Calculated properties

1. InSbSe3 (Cmc2_1, #36), -3% strain applied along the [100] axis: DFT (LDA) strain energy 5.701 meV/atom, uniaxial stress σ (positive in tension) -2.416 GPa
2. VMnGa (I4mm, #107), -1.5% strain applied along the [001] axis: PET-OMat-S (machine-learned potential) strain energy 1.237 meV/atom, uniaxial stress σ (positive in tension) -2.016 GPa
3. zinc-blende CdS (F-43m), -1% uniaxial strain along [001]: DFT (r2SCAN) strain energy 0.245 meV/atom, uniaxial stress σ (positive in tension) -0.252 GPa
4. Al2SiS (I-42d, #122), -2% strain applied along the [100] axis: DFT (PBEsol) strain energy 1.455 meV/atom, uniaxial stress σ (positive in tension) -1.015 GPa
5. Ba3Ti2O7 (Fmm2, #42), -2.25% strain applied along the [010] axis: rigid-ion Morse (force field) (remark: doubtful) strain energy 3.172 meV/atom, uniaxial stress σ (positive in tension) -3.242 GPa
6. monoclinic NiTi, ε = +2% along [100], all other strain components zero: PET-OMAD-S (machine-learned potential) strain energy 2.855 meV/atom, uniaxial stress σ (positive in tension) 3.213 GPa
7. ZrSHCl (R3m, #160), -1.2% strain applied along the [1-100] axis: DFT (LDA) strain energy 1.339 meV/atom, uniaxial stress σ (positive in tension) -2.280 GPa
8. BaGa (R-3m, #166), +3% strain applied along the [11-20] axis: hybrid DFT (HSE06) strain energy 4.835 meV/atom, uniaxial stress σ (positive in tension) 1.539 GPa
9. ordered Mg0.5Cd0.25Zn0.25O (Cm, #8), +0.5% equibiaxial strain in (001): MACE-MPA-0+D3(BJ) (machine-learned potential) strain energy 0.268 meV/atom, half-trace of the in-plane stress tensor (compression negative) 0.657 GPa
10. Ag2TeI4 (I4/m, #87), biaxially strained by +1.6% in the (100) plane, cell otherwise fixed: MACE-MPA-0 (machine-learned potential) strain energy 1.164 meV/atom, half-trace of the in-plane stress tensor (compression negative) 0.271 GPa
11. TaIrGe (F-43m, #216), +2% equibiaxial strain in (110): DFT (r2SCAN) strain energy 15.07 meV/atom, half-trace of the in-plane stress tensor (compression negative) 6.543 GPa
12. PdNiGe (P4/nmm, #129), +0.5% strain applied along the [110] axis: PET-OMat-S (machine-learned potential) strain energy 0.193 meV/atom, uniaxial stress σ (positive in tension) 0.889 GPa